Computed values

Calculations on a Ca–Li defect pair (Ca_{Al}–Li_{Al}) in wurtzite AlN (charge 0, spin 1/2, about C1 symmetry, nucleus: Al with 4 N at 1.84 to 1.96 Å, 2.79 Å from the atom with the most spin) with HSE (remark: the isotropic part lacks core polarization) yield an isotropic component of the aluminum-27 hyperfine interaction of -6.28 MHz and a ²⁷Al anisotropic hyperfine constant b (A∥ = a + 2b) of 2.02 MHz.
With r2SCAN+rVV10, we obtain for a surface In atom (bonded to 3 As, and to Cl of the adsorbate; 0.3 Å below the adsorbate-free surface's top heavy atom) beside the adsorbed product of the step TiCl4 → TiCl3* + Cl* on clean InAs(110) surface (coverage = 0.64/nm2) (remark: the product may have lower forms) a shortest In–As bond length of 2.61 Å, a longest In–As bond length of 2.78 Å and an In–Cl(ads) bond length of 2.38 Å.
With HSE06 on r2SCAN geometries, we obtain for a Ga atom (with a share of the trapped electrons; neighbours O at 1.96, 2.01 and 2.03 Å; nearest metal Ga at 3.11 Å; 1.55 Å from the defect) at an O vacancy (charge 0; the missing O was bonded to 1 In and 3 Ga; nearest metals Ga at 1.5 Å, Ga at 2.0 Å, Ga at 2.4 Å, In at 2.5 Å and Ga at 3.2 Å) in amorphous mixed oxide of indium, gallium and zinc in the atomic proportions 1:4:1 (remark: such values missed their lab check; a learned potential made the glass) a C_Q(⁷¹Ga) of -29.4 MHz and an asymmetry parameter of the nuclear quadrupole interaction of 0.56.
Calculations on the reaction MoH2(Cp)* → MoH2* + (Cp)* on Mo/Si-terminated tetragonal MoSi2(110) with r2SCAN+rVV10//rev-vdW-DF2 (remark: this method puts whole depositions too far uphill) yield a reaction energy for separately adsorbed reactants and products of 1.45 eV.
Calculations on adsorbed atomic C on the (110) surface of RuAl (Pm-3m) (unreconstructed, with the step along [1-11], on the vicinal (5 4 -1) surface with terraces 10.9 Å wide, one C per 10.3 Å of step, with C at the step, bonded to 1 Ru of the step's edge, 1 Ru of the terrace, 1 Ru of the step's foot and 1 Al of the step's foot) with r2SCAN+rVV10 on rescaled PBEsol geometries (remark: not checked against measurements; run without spin, though a magnetic state may lie lower) yield an E − E(most stable terrace site) of -0.62 eV.
Calculations on the reaction Si-N + HCl → Si-Cl + H-N of one molecule with one Si-N bond in a-Si4O5N2 (bond with the minimum transition-state energy among those sampled) with rev-vdW-DF2 on r2SCAN+rVV10 geometries (remark: barely checked against measurements; a learned potential made the glass; probably about 0.2 eV too low, to judge by coupled cluster on molecules; the attacked bond doesn't fully break) yield an energy barrier relative to the most stable pre-reaction complex at the bond of 0.07 eV.
With r²SCAN, we obtain for an In atom (bonded to 5 O; 3.79 Å from the defect) at an O vacancy holding one H (charge -1; as H on metal; the missing O was bonded to 2 In and 1 Ga; nearest metals In at 1.8 Å, In at 1.8 Å, Ga at 2.1 Å, In at 3.1 Å and Ga at 3.2 Å) in amorphous mixed oxide of indium, gallium and zinc in the atomic proportions 4:2:3 (remark: such values missed their lab check, which had only other elements; a learned potential made the glass; it may ionize in a larger cell; metals trap two of the electrons, and in HSE06 such forms are almost never as stable as charge +1) a ¹¹⁵In nuclear quadrupole coupling constant (C_Q) of -286 MHz and an asymmetry parameter of the nuclear quadrupole interaction of 0.38.
Calculations on germanium (100) surface, initially bare with p(2×2) buckled dimers, with 4.7 × 10¹⁴ I atoms/cm² adsorbed (A = 1.28 nm² per surface cell) with r2SCAN+rVV10 (remark: this method missed its lab check on level shifts) yield an energy of the highest occupied electronic state in the slab's upper half, with the vacuum level at zero of -5.61 eV and a lowest unoccupied state in the upper half of the slab, referenced to the vacuum level of -4.81 eV.
With rev-vdW-DF2, we obtain for CHOH* on Ru(0001) bearing 1.9 pre-adsorbed 1,3-cyclohexadiene (chd) molecules per nm² (1.59 nm² cell, chd: 1,3-cyclohexadiene) (remark: this method missed its lab check on clean surfaces; an adsorbed state may be short-lived; the clean surface's cell may differ in width) an adsorption energy penalty vs. the clean surface (positive = weaker binding) of 0.10 eV.
Calculations on the band of the O-H stretch of OH bonded to Zn (one mode per cell) at the reacting site before the step Zn-O-H* + Hf(NMe2)4 → Zn-O-Hf(NMe2)3* + HNMe2 (earlier: ZnMe2 binds at O-H and loses Me as CH4, then H2O replaces the grafted group's Me with OH, releasing CH4) on hydroxylated α-cristobalite SiO2(101) (single silanols, 4.9 OH/nm²) (A_cell = 1.6 nm²) with rev-vdW-DF2 (remark: such values missed their lab check in r2SCAN+rVV10) yield a harmonic frequency of 3696 cm-1.
Calculations on cleavage of SiHCl3* into SiCl3* and H* on CsCl-structured RuSi(110) with Ru/Si termination and 12.3 preadsorbed O per nm² (lateral cell area: 0.97 nm²) with rev-vdW-DF2 (remark: this method missed its lab check on clean surfaces' barriers; the surface itself rearranges; the layer rearranges into a lower form than its reference; the layer has a lower arrangement that the search missed; the barrier may be too high, as the path starts above the reactants' lowest state; counts from the reactant's rearranged layer; the top may be too high, as its layer is in a higher form than the reactant's; the search may have missed a lower arrangement of the layer; may include a further rebuilding of the surface) yield an activation barrier relative to the adsorbed reactant of 1.68 eV.
With r2SCAN+rVV10//rev-vdW-DF2, we obtain for O* on Mo(321) with 9.0 pre-adsorbed CO* per nm² (lateral cell area: 1.11 nm²) (remark: the same calculation in rev-vdW-DF2 missed its lab check on clean surfaces; the layer rearranges into a higher form than its reference, and a lower one may exist; the layer has a lower arrangement that the search missed; the search may have missed a lower arrangement of the layer) a ΔEf [H2O(g)/H2(g) reference] of -1.35 eV.
Calculations on a bilayer of BiTeI (Te-Bi-I from the bottom) in AbC BcA stacking (sites lettered from the bottom, anions in capitals) with r2SCAN+rVV10 (remark: not checked against measurements) yield a highest valence-band energy minus the top-side vacuum energy, at 0.24 of the way from the Γ point to the K point of -6.147 eV, a contribution of layer 1 from the bottom to the valence band maximum of 6 %, a contribution of layer 2 from the bottom to the valence band maximum of 94 %, a CBM energy at the Γ point referenced to the top-surface vacuum level of -4.685 eV, a wavefunction weight on layer 1 from the bottom at the conduction band edge Ec of 90 % and a wavefunction weight on layer 2 from the bottom at the conduction band edge Ec of 10 %.
With r²SCAN, we obtain for an O atom (bonded to 4 In; 3.44 Å from the defect) at an O vacancy (charge 0; the missing O was bonded to 3 In and 2 Zn; nearest metals In at 1.5 Å, In at 2.3 Å, In at 2.4 Å, Zn at 2.4 Å and Zn at 2.5 Å) in amorphous In-Ga-Zn oxide (In:Ga:Zn = 4:1:1) (remark: not checked against measurements; a learned potential made the glass; with the core hole its sign may differ) an initial-state O 1s binding energy relative to the average for oxygen in the defect-free film of -0.04 eV and an initial-state O 1s core-level binding energy shift relative to the same atom in the defect-free structure of 0.12 eV.
With HSE, we obtain for an oxygen divacancy (V_{O}–V_{O}) in monoclinic HfO2 (P2_1/c) (4-fold Hf-coordinated O site (mean distance 2.20 Å) and 3-fold Hf-coordinated O site (mean distance 2.08 Å), total magnetic moment 0 μB for q = +2 and 1 μB for q = +1, metastable configuration for q = +2) (remark: the pair isn't bound at some charges; the host also self-traps holes; such values missed their lab check) a 0 K emission peak width (FWHM) for capture of a VBM hole by the +1 charge state of 0.45 eV.
Calculations on the Si-Si bond of the SiGe cluster model SiF3-Si(SiH3)(GeH3)2 undergoing oxidation by peroxyacetic acid in aqueous solution (extra explicit H2O: 3, etchant: 1 mol/L, reaction type: multistep oxidation) with LC-ωPBE-D3(BJ)/SMD//B3LYP-D4 (remark: this method missed its lab check; the change with temperature is unreliable) yield a per-bond log10 TST rate (rate in s⁻¹) for 1 M etchant at T = 80 °C of 2.8.
Calculations on the reaction N(g) → N(surface) on N-covered Al(100) at a coverage of 12.6 N atoms/nm², starting from the clean surface (A = 1.27 nm² per surface cell) with r2SCAN+rVV10 (remark: this method missed its lab check; a rebuilt layer, which a real surface needn't reach) yield a mean energy of reaction for building up this coverage from zero of -7.10 eV.
With r2SCAN+rVV10, we obtain for Mg-alloyed SrZrO3 perovskite with 1 Mg on the Sr sublattice per 8 formula units (no residual stress, S.G. Pm, a ≤ b ≤ c in the pseudocubic frame) (remark: not checked against measurements) a unit-cell edge length a of 4.080 Å, a unit cell parameter b of 4.088 Å, a length of lattice vector c of 4.091 Å, a volume per formula unit of 68.22 Å^3, an average inter-octahedral bond angle at the shared anions of 153.3 deg and a maximum lattice angle deviation from 90° of 0.9 deg.
Calculations on diffusion of the pair of substitutional Zn and a vacancy on Al sites along the Σ3 (111)[1-10] symmetric tilt grain boundary in CsCl-type IrAl with r²SCAN (remark: not checked against measurements) yield an Em along [1-10] of 1.17 eV, an Em along [11-2] of 1.17 eV, an excess migration barrier over bulk for the easiest direction of -1.41 eV and a migration barrier in the easiest direction minus the bulk's, plus the segregation energy of 0.65 eV.
With TASK on r2SCAN geometries, we obtain for cubic SrTiO3 (Pm-3m) doped with F on 1.23% of the O sites (6.2×10²⁰ cm⁻³) (neutral dopants in a periodic supercell, undoped r2SCAN lattice parameters, without SOC) (remark: not checked against measurements; forms that distort the whole host were lower) a dopant-induced VB edge shift (host-core reference) of -0.039 eV, a fraction of spectral weight preserved at the valence band edge of 98 %, a F contribution to the valence band maximum of 0.1 %, a shift of the conduction band minimum on doping, referenced to the host atomic cores of 0.048 eV, a conduction-band-edge spectral weight after doping of 99 % and an atom-projected weight of F at the conduction band edge EC of 0.0 %.
With r2SCAN+rVV10 on r2SCAN geometries, we obtain for a single Co impurity atom in glassy SiO2 with 1 OH group to 6 Si (charge q = +1, EF − E_VBM = Eg/2, mean of the per-cell minimum-energy sites) (remark: not checked against measurements; the glass is a bond-switching model) a solution energy relative to bulk Co of 2.08 eV and a solution energy relative to an isolated Co atom of -2.81 eV.
Calculations on oxygen interstitial near the heterointerface of an amorphous ZrO2 film on amorphous Al2O3 (site 2.7 Å deep on the a-ZrO2 side of interface 1, coordination 1 Al + 1 O for q = +2, 3 Al for q = -2, EF at the a-ZrO2 VBM, chemical potential from molecular O2) with HSE (remark: one site in one model; includes a wider rearrangement of the stack; not converged with the cell's size; its depth differs with its charge; not checked against measurements) yield a formation energy, charge state -1 of 3.04 eV and a formation energy, charge state -2 of 4.45 eV.
With HSE06 (partly with r2SCAN force constants) + T-matrix and Boltzmann transport, we obtain for a substitutional Mn impurity at the Zn site in zinc indium gallium oxide ZnInGaO4 (R3m) (ordered host, defect charge +3, spin moment 2 μB per defect, carrier scattering of phonons omitted, defect density 1E20/cm³, direction-averaged) (remark: the same calculation in r2SCAN missed its lab check on dopants that give free carriers; the defect's scattering is probably a little low; leaves out scattering by the defect's spin or reorientation; the real, disordered material conducts heat much less well) a phononic thermal conductivity kph at 200 K of 24.1 W/(m K), a phononic thermal conductivity kph at 400 K of 12.1 W/(m K) and a phononic thermal conductivity kph at 600 K of 8.31 W/(m K).
Calculations on the reaction Si3H8* → SiH3SiHSiH3* + H* on Si-terminated PtSi(011) (axes b < a < c) precovered with 15.8 Si per nm² (1.58 nm² cell) with rev-vdW-DF2 (remark: not checked against measurements; the surface itself rearranges; the layer rearranges into a lower form than its reference; an adsorbed state may be short-lived; the search may have missed a lower arrangement of the layer) yield a reaction energy for separately adsorbed reactants and products of -1.37 eV.